With DFT-r2SCAN, we obtain for the (001) surface of NaMgF3 [Pnma] (10.7 Å film) an avg. NN distance rNN of 2.015 Å, a slab thickness between the outermost nuclei of 9.765 Å and a minimum nearest-neighbour distance of 1.890 Å. With DFT-PBEsol, we obtain for VLi6Br7Cl [I4mm] (remark: doubtful: it includes the strain energy of another functional's geometry) a formation energy referenced to the Fm-3m phases of Li6VCl8 and Li6VBr8 of 3.860 meV per atom. Calculations on the (110) surface of TaNbC2 [P4/mmm] (4.5 Å film) with DFT-PBE yield a work function Φ of 3.3 eV. With DFT-r2SCAN, we obtain for Fe_Al in Sc-Al compound ScAl [R-3m] (biaxial ε∥ = +4.5% on (111), doping level 1/16) an electronic density of states near the Fermi level (within about 0.4 eV) of 0.525 states/eV per atom, a spin polarization near the Fermi level of 1.66 %, a net spin magnetic moment per cell of 1.431 Bohr magnetons and a maximum spin magnetic moment on a single atom of 2.688 Bohr magnetons. With DFT (LDA), we obtain for PbSn2Ge5Te2Se6 [Cm] (remark: doubtful: it includes the strain energy of another functional's geometry) a formation energy referenced to the Pm phases of SnGe3TeSe3 and SnPb3TeSe3 of 26.74 meV per atom. With rev-vdW-DF2, we obtain for an atomically thin sheet of FeI2 (iron iodide) [P-3m1] (1-layer) (remark: not the ground state) a total magnetic moment per atom of 1.3 μB per atom. Calculations on the (110) face of rocksalt BaO (9.8 Å thick film) with HSE06@PBE yield a computed minimum direct band gap of 2.772 eV. Experiment gives bulk BaO (NaCl type, Fm-3m) a smallest direct gap of 3.98 eV (single crystal, 2 K, direct gap at X point). Calculations on the (100) face of orthorhombic MgGeN2 (13.9 Å thick film) with LAK yield an electron affinity (EA) of 3.3 eV.